1. α-aluminum oxide, carbon incorporated on the oxygen sublattice next to yttrium incorporated on the aluminum sublattice, charge +1, spin 1/2, about C1 symmetry: DD-PBE0 on HSE06 geometries (remark: a lower, rearranged state exists) net spin on all the Al atoms 0.06 electrons, net spin on all the C atoms 0.71 electrons, net spin on all the O atoms 0.18 electrons, net spin on all the Y atoms 0.04 electrons
2. 2H-aluminum nitride, native nitrogen interstitial next to a native nitrogen interstitial, charge +1, spin 1/2, about C1 symmetry: DD-PBE0 on HSE06 geometries net spin on all the Al atoms 0.07 electrons, net spin on all the N atoms 0.93 electrons